Computed values

r2SCANh gives Pr2SiO4(CN2) (space group P-1) (remark: 4f moments left out) a net magnetic moment μ of 0.00 μB/atom.

HSE06 predicts that AgZnInSe₃ (space group C222₁) has a theoretical band-gap energy of 1.22 eV.